DFT results

Task: estimate the r2SCAN+D3(BJ) result for Nb6Se3S (Amm2).
Answer: density ρ 7.295 g cm⁻³, mean nearest-neighbour distance 2.644 Å, a-axis lattice constant 4.771 Å, b lattice parameter 4.770 Å, cell parameter along the c axis 16.53 Å and mean interatomic distance between selenium and its 5 nearest neighbouring atoms 2.696 Å

Q: What does PBEsol give for Ti5Mn4Cu (P4/mmm)?
A: The elastic constant C13 is 121.7 GPa, the elastic constant C33 is 254.9 GPa, the elastic constant C44 is 29.44 GPa, the highest spin moment of any atom is 0.776 μB, the Hill-averaged Poisson ratio is 0.371 and the polycrystalline longitudinal sound velocity is 6.012 km/s.

Task: estimate the r2SCAN result for Sn-site Mo in SnSb2Te4 (R-3m, #166) (1 of 4 replaced) (remark: doubtful: it includes the strain energy of another functional's geometry).
Answer: energy of substitution 1.59 eV

Task: estimate the PBEsol result for N-site P (site 3 of 3) in Ti7C2N5 (R-3m, #166) (x_P = 5%).
Answer: N(E) within ~0.4 eV of EF 0.362 states/eV per atom

Task: estimate the PBEsol result for MnTl2Br2Cl4 (I4/mmm, #139).
Answer: density ρ 5.518 g cm⁻³, mean nearest-neighbour distance 2.546 Å, a-axis lattice constant 6.837 Å, cell parameter along the c axis 9.855 Å, nearest-neighbor distance averaged over Br atoms 2.429 Å and nearest-neighbor distance averaged over Cl atoms 2.244 Å

Q: What does HSE06 give for Mg-site Li in MgTe2 (Pnnm, #58) (1 of 16 replaced)?
A: The theoretical widest band gap in the vicinity of the Fermi level is 1.276 eV and the theoretical highest occupied to lowest unoccupied eigenvalue gap is 0.000 eV.

Task: estimate the r2SCAN+SOC result for the (100) surface plane of ZnNbTi2 (I4/mmm, #139) (d_slab = 7.9 Å).
Answer: E_vac − EF 4.11 eV

Task: estimate the HSE06 result for the (101) surface plane of TiRb2Cl4Br2 (I4/mmm, #139) (d_slab = 11.7 Å).
Answer: theoretical lowest direct bandgap 3.232 eV